DFT results

[DFT (r2SCAN)] LiMn3Nb8O16 (P2) (remark: the magnetic order is undecided): magnetic moment = 0.52 μB per atom
[DFT (r2SCAN)] GaSiAsO6 (P312): magnetic moment = 0.00 μB per atom
[r2SCAN+rVV10] GaSiS (R-3m): magnetic moment = 0.00 μB per atom
[r2SCAN+rVV10] CsAgTeS3 (P21/c): magnetic moment = 0.00 μB per atom
[DFT (r2SCAN)] NiAu2Tl3Bi3 (P-62m): magnetic moment = 0.00 μB per atom
[r2SCAN+rVV10] K4IrCuSn9 (P4/nmm): magnetic moment = 0.00 μB per atom
[DFT (r2SCAN)] Co3Rh (C2/m): magnetic moment = 1.68 μB per atom
[DFT (r2SCAN)] ZrWC2 (P63/mmc): magnetic moment = 0.00 μB per atom